First-principles data

r2SCAN+D4 predicts that a two-dimensional (2D) nanosheet of AlIn5S2Se3Te (remark: doubtful: the cell and its end members may not have kept one structure) has an enthalpy of mixing from the two-dimensional end members In6TeSe3S2 and Al6TeSe3S2 of the same structure type of -9.281 meV/atom.